First-principles data

At the PBEsol level, a neutral Mg-on-Zn antisite in Mg4LaZn (Pmma) (24-atom cell, from the pure elements) shows a formation energy of 0.8 eV.
According to PET-MAD-S 1.6 (machine-learned potential), PdSiGe$_{2}$P$_{2}$ (P1, #1) has a volume of 18 Å³ per atom.
According to r²SCAN+rVV10, an isolated sheet of PtTa$_{2}$S$_{2}$Se$_{4}$ has a density of states within about 0.4 eV of the Fermi level of 0.133 states/eV per atom.
According to LDA, the (001) surface of ScSe2 (C2/m) (20.9 Å film) (remark: doubtful: it includes the strain energy of another functional's geometry) has a surface energy of 0.5 J/m².